Calculated properties

the gas-phase dissociation SnCl2(NH3) → SnCl2 + NH3 by B2GP-PLYP-D3(BJ)//ωB97X-D3(BJ) (remark: not checked against measurements) => bond dissociation energy D_0 0.89 eV
the gas-phase dissociation C4H2 → CHCC + CH, parent molecule: butadiyne by B2GP-PLYP-D3(BJ)//ωB97X-D3(BJ) (remark: not checked against measurements) => bond dissociation energy D_0 8.89 eV
gas-phase dissociation SiMe3 → SiMe2 + CH3 by B2GP-PLYP-D3(BJ)//ωB97X-D3(BJ) (remark: not checked against measurements) => bond dissociation energy D_0 2.69 eV
vapor-phase elimination of atomic H from InHI to give InI by PBE0-D3(BJ)//ωB97X-D3(BJ) (remark: not checked against measurements) => bond dissociation energy D_0 0.86 eV
the gas-phase dissociation GeOBr → GeO + Br by ωB97M-V//ωB97X-D3(BJ) (remark: not checked against measurements) => bond dissociation energy D_0 0.78 eV
vapor-phase elimination of atomic Cl from SnCl2(C2H4) to give SnCl(C2H4) by r²SCAN-D4//ωB97X-D3(BJ) (remark: not checked against measurements) => bond dissociation energy D_0 3.64 eV
gas-phase dissociation Se(NH2)(OiPr) → Se(NH2) + OiPr by r²SCAN-D4//ωB97X-D3(BJ) (remark: not checked against measurements) => bond dissociation energy D_0 2.12 eV
the gas-phase dissociation Ni(NMe2) → Ni + NMe2 by ωB97M-V//ωB97X-D3(BJ) (remark: not checked against measurements; the double hybrid and the other functionals disagree) => bond dissociation energy D_0 2.24 eV
gas-phase dissociation Zr(NH2)3(NMe2) → Zr(NH2)3 + NMe2 by ωB97M-V//ωB97X-D3(BJ) (remark: not checked against measurements) => bond dissociation energy D_0 3.73 eV
gas-phase dissociation 4-MeC6H4NH2 → C7H8N (SMILES Cc1ccc([NH])cc1) + H, parent molecule: 4-methylaniline by r²SCAN-D4//ωB97X-D3(BJ) (remark: not checked against measurements) => bond dissociation energy D_0 3.64 eV
the gas-phase dissociation NOI → NI + O by ωB97M-V//ωB97X-D3(BJ) (remark: not checked against measurements) => bond dissociation energy D_0 5.43 eV
the gas-phase dissociation TaS → Ta + S by PBE0-D3(BJ)//ωB97X-D3(BJ) (remark: not checked against measurements; includes a large, rough spin-orbit shift; a ground state's spin is unsure; an atom's spin-orbit lowering may be too small) => bond dissociation energy D_0 5.44 eV
vapor-phase elimination of atomic Cl from SiClI to give SiI by r²SCAN-D4//ωB97X-D3(BJ) (remark: not checked against measurements) => bond dissociation energy D_0 4.28 eV
the gas-phase dissociation GeH2Et2 → GeH2Et + C2H5 by CCSD(T)//ωB97X-D3(BJ) (remark: not checked against measurements) => bond dissociation energy D_0 3.24 eV
the gas-phase dissociation Se(SMe)2 → Se(SMe) + SMe by B2GP-PLYP-D3(BJ)//ωB97X-D3(BJ) (remark: not checked against measurements) => bond dissociation energy D_0 2.08 eV
gas-phase dissociation ZnCl(OPh) → ZnCl + OPh by r²SCAN-D4//ωB97X-D3(BJ) (remark: not checked against measurements) => bond dissociation energy D_0 2.74 eV
the gas-phase dissociation InH2F → InHF + H by B2GP-PLYP-D3(BJ)//ωB97X-D3(BJ) (remark: not checked against measurements) => bond dissociation energy D_0 2.83 eV
gas-phase dissociation c-C4H8 → C4H7 (SMILES [CH]1CCC1) + H, parent molecule: cyclobutane by B2GP-PLYP-D3(BJ)//ωB97X-D3(BJ) (remark: not checked against measurements) => bond dissociation energy D_0 4.13 eV
gas-phase dissociation Hdmae → (CH3)2NCH2CH2 + OH, parent molecule: 2-dimethylaminoethanol by PBE0-D3(BJ)//ωB97X-D3(BJ) (remark: not checked against measurements) => bond dissociation energy D_0 3.95 eV
gas-phase dissociation AlCl2(OiPr) → AlCl2 + OiPr by CCSD(T)//ωB97X-D3(BJ) (remark: not checked against measurements) => bond dissociation energy D_0 5.01 eV
gas-phase atomization of LiH to Li + H by ωB97M-V//ωB97X-D3(BJ) (remark: not checked against measurements) => bond dissociation energy D_0 2.50 eV
the gas-phase dissociation Ge(CH2tBu)Cl3 → Ge(CH2tBu)Cl2 + Cl by r²SCAN-D4//ωB97X-D3(BJ) (remark: not checked against measurements) => bond dissociation energy D_0 3.87 eV
gas-phase dissociation ZnMe(tBu) → Zn(tBu) + CH3 by r²SCAN-D4//ωB97X-D3(BJ) (remark: not checked against measurements) => bond dissociation energy D_0 2.71 eV
gas-phase dissociation AlHMeCl → AlHCl + CH3 by r²SCAN-D4//ωB97X-D3(BJ) (remark: not checked against measurements) => bond dissociation energy D_0 3.25 eV
vapor-phase SiCl3(NH3) splitting into neutral SiCl3 and NH3 fragments by r²SCAN-D4//ωB97X-D3(BJ) (remark: not checked against measurements) => bond dissociation energy D_0 0.35 eV
the gas-phase dissociation Si(OH)(OMe)2 → Si(OH)(OMe) + OCH3 by CCSD(T)//ωB97X-D3(BJ) (remark: not checked against measurements) => bond dissociation energy D_0 2.85 eV
gas-phase dissociation CNMe → CN + CH3, parent molecule: methyl isocyanide by ωB97M-V//ωB97X-D3(BJ) (remark: not checked against measurements; unsure, as CCSD(T) disagrees) => bond dissociation energy D_0 4.56 eV
gas-phase dissociation ZnH(SMe) → ZnH + SMe by CCSD(T)//ωB97X-D3(BJ) (remark: not checked against measurements) => bond dissociation energy D_0 3.46 eV
the gas-phase dissociation AsH2(SiH3) → AsH(SiH3) + H by CCSD(T)//ωB97X-D3(BJ) (remark: not checked against measurements) => bond dissociation energy D_0 3.10 eV
vapor-phase elimination of atomic Cl from SiCl3(OH) to give SiCl2(OH) by CCSD(T)//ωB97X-D3(BJ) (remark: not checked against measurements) => bond dissociation energy D_0 4.81 eV
gas-phase dissociation Ti(C5Me5)(OMe)2 → Ti(C5Me5)(OMe) + OCH3 by ωB97M-V//ωB97X-D3(BJ) (remark: not checked against measurements) => bond dissociation energy D_0 4.45 eV
gas-phase dissociation Ti(C5Me5)(OMe) → Ti(C5Me5) + OCH3 by PBE0-D3(BJ)//ωB97X-D3(BJ) (remark: not checked against measurements; a ground state's spin is unsure) => bond dissociation energy D_0 4.82 eV